Simulation summary

PBEsol+SOC predicts that CrSeSO₈ (space group Cm) has a magnetization M of 0.18 μB per atom.
hybrid DFT (HSE06) predicts that CuAg₉ (space group P4/m) (remark: doubtful: it includes the strain energy of another functional's geometry) has a formation energy from the elements of 0.03 eV atom⁻¹.